DFT results

An unsupported 1.11-nm-thick nanosheet with (0001) faces, made of MoP (P-6m2) (thickness 7 atomic layers, two Mo-terminated surfaces, T = 300 K, I ∥ [1-100]) was studied in PBEsol + non-self-consistent spin-orbit coupling on rescaled r²SCAN geometries (remark: not checked against measurements), where its ballistic conductance per width (Fermi level shifted by -0.2 eV) equals 11.8 G₀/nm, its ballistic conductance per width (Fermi level shifted by -0.1 eV) equals 11.5 G₀/nm, its ballistic conductance per width (Fermi level shifted by +0.1 eV) equals 9.16 G₀/nm and its ballistic conductance per width (Fermi level shifted by +0.2 eV) equals 9.25 G₀/nm.
An unsupported 0.64-nm-thick nanosheet with (110) faces, made of AlIr (Pm-3m) (thickness: 3 atomic layers, top-side adsorbate: ordered O at 7.9 atoms/nm², temperature: 300 K, transport direction: [1-10]) was studied in PBEsol on rescaled r²SCAN geometries (remark: not checked against measurements), where its ballistic conductance per width (Fermi level shifted by -0.2 eV) equals 3.98 G₀/nm, its ballistic conductance per width (Fermi level shifted by -0.1 eV) equals 4.12 G₀/nm, its ballistic conductance per width (Fermi level shifted by +0.1 eV) equals 3.75 G₀/nm and its ballistic conductance per width (Fermi level shifted by +0.2 eV) equals 3.59 G₀/nm.
A free-standing 0.78 nm thick (111) film of RuAl (Pm-3m) (9 atomic layers, both faces Al-terminated, with 6.5 H atoms/nm² adsorbed in an ordered layer on the top face, 300 K, current along [10-1]) was studied in PBEsol on rescaled r²SCAN geometries (remark: not checked against measurements), where its ballistic conductance per width equals 5.93 G₀/nm, its ballistic conductance per cross-sectional area equals 0.594 ×10¹⁵ S/m², its ratio to the bulk's ballistic conductance per area equals 0.433, its ratio to the bulk's conductivity (at the same constant relaxation time) equals 0.268 and its ratio to the clean film's ballistic conductance (along the same crystal direction) equals 1.14.
An unsupported 0.71-nm-thick nanosheet with (111) faces, made of Al3Sc (Pm-3m) (thickness: 3 atomic layers, top-side adsorbate: ordered N at 3.5 atoms/nm², temperature: 300 K, transport direction: [10-1]) was studied in RPBE on rescaled r²SCAN geometries (remark: not checked against measurements), where its ballistic conductance per width (Fermi level shifted by -0.2 eV) equals 3.88 G₀/nm, its ballistic conductance per width (Fermi level shifted by -0.1 eV) equals 3.55 G₀/nm, its ballistic conductance per width (Fermi level shifted by +0.1 eV) equals 3.01 G₀/nm and its ballistic conductance per width (Fermi level shifted by +0.2 eV) equals 3.48 G₀/nm.
A free-standing 1.78 nm thick (110) film of Mo (Im-3m) (8 atomic layers, 300 K, current along [1-1-1]) was studied in PBEsol + non-self-consistent spin-orbit coupling on rescaled r²SCAN geometries (remark: not checked against measurements), where its ballistic conductance per width (Fermi level shifted by -0.2 eV) equals 30.1 G₀/nm, its ballistic conductance per width (Fermi level shifted by -0.1 eV) equals 30.5 G₀/nm, its ballistic conductance per width (Fermi level shifted by +0.1 eV) equals 32.5 G₀/nm and its ballistic conductance per width (Fermi level shifted by +0.2 eV) equals 34.5 G₀/nm.
An unsupported 0.75-nm-thick nanosheet with (110) faces, made of CoSi2 (Fm-3m) (thickness: 4 atomic layers, top-side adsorbate: ordered F at 5 atoms/nm², temperature: 300 K, transport direction: [1-10]) was studied in DFT (r2SCAN) (remark: not checked against measurements), where its ballistic conductance per width (Fermi level shifted by -0.2 eV) equals 5.52 G₀/nm, its ballistic conductance per width (Fermi level shifted by -0.1 eV) equals 5.43 G₀/nm, its ballistic conductance per width (Fermi level shifted by +0.1 eV) equals 5.56 G₀/nm and its ballistic conductance per width (Fermi level shifted by +0.2 eV) equals 5.42 G₀/nm.
Within DFT (r2SCAN), an unsupported 0.77-nm-thick nanosheet with (100) faces, made of Ir (Fm-3m) (thickness: 4 atomic layers, top-side adsorbate: ordered O at 6.7 atoms/nm², temperature: 300 K, transport direction: [001]) (remark: not checked against measurements) is found to have a ballistic conductance per width of 14.8 G₀/nm, a ballistic conductance per cross-sectional area of 1.48 ×10¹⁵ S/m², a ratio to the bulk's ballistic conductance per area of 0.734, a ratio to the bulk's conductivity (at the same constant relaxation time) of 0.393 and a ratio to the clean film's ballistic conductance (along the same crystal direction) of 0.664.
Within RPBE on rescaled r²SCAN geometries, an unsupported 1.71-nm-thick nanosheet with (100) faces, made of Rh (Fm-3m) (at 300 K, for charge transport in the [011] direction in a slab of 9 atomic planes) (remark: not checked against measurements) is found to have a ballistic conductance per width (Fermi level shifted by -0.2 eV) of 39.7 G₀/nm, a ballistic conductance per width (Fermi level shifted by -0.1 eV) of 37.7 G₀/nm, a ballistic conductance per width (Fermi level shifted by +0.1 eV) of 40.6 G₀/nm and a ballistic conductance per width (Fermi level shifted by +0.2 eV) of 39.7 G₀/nm.
An unsupported 1.24-nm-thick nanosheet with (111) faces, made of Cu (Fm-3m) (thickness: 6 atomic layers, top-side adsorbate: ordered H at 9 atoms/nm², temperature: 300 K, transport direction: [1-21]) was studied in DFT (r2SCAN) (remark: not checked against measurements), where its ballistic conductance per width (Fermi level shifted by -0.2 eV) equals 13.5 G₀/nm, its ballistic conductance per width (Fermi level shifted by -0.1 eV) equals 14.2 G₀/nm, its ballistic conductance per width (Fermi level shifted by +0.1 eV) equals 13.9 G₀/nm and its ballistic conductance per width (Fermi level shifted by +0.2 eV) equals 14.0 G₀/nm.
An unsupported 2.34-nm-thick nanosheet with (010) faces, made of NiSi (Pnma) (at 300 K, for charge transport in the [001] direction in a slab of 14 atomic planes) was studied in RPBE on rescaled r²SCAN geometries (remark: not checked against measurements), where its ballistic conductance per width equals 12.5 G₀/nm, its ballistic conductance per cross-sectional area equals 0.408 ×10¹⁵ S/m², its ratio to the bulk's ballistic conductance per area equals 0.832 and its ratio to the bulk's conductivity (at the same constant relaxation time) equals 0.571.
Within RPBE on rescaled r²SCAN geometries, an unsupported 1.71-nm-thick nanosheet with (0001) faces, made of Ru (P63/mmc) (thickness: 8 atomic layers, top-side adsorbate: ordered F at 7.9 atoms/nm², temperature: 300 K, transport direction: [11-20]) (remark: not checked against measurements) is found to have a ballistic conductance per width (Fermi level shifted by -0.2 eV) of 27.6 G₀/nm, a ballistic conductance per width (Fermi level shifted by -0.1 eV) of 28.4 G₀/nm, a ballistic conductance per width (Fermi level shifted by +0.1 eV) of 28.9 G₀/nm and a ballistic conductance per width (Fermi level shifted by +0.2 eV) of 30.8 G₀/nm.
An unsupported 4.1-nm-thick nanosheet with (0001) faces, made of Os (P63/mmc) (at 300 K, for charge transport in the [1-100] direction in a slab of 19 atomic planes) was studied in PBEsol on rescaled r²SCAN geometries (remark: not checked against measurements; a lower magnetic state may have been missed), where its ballistic conductance per width (Fermi level shifted by -0.2 eV) equals 62.6 G₀/nm, its ballistic conductance per width (Fermi level shifted by -0.1 eV) equals 62.9 G₀/nm, its ballistic conductance per width (Fermi level shifted by +0.1 eV) equals 64.1 G₀/nm and its ballistic conductance per width (Fermi level shifted by +0.2 eV) equals 65.6 G₀/nm.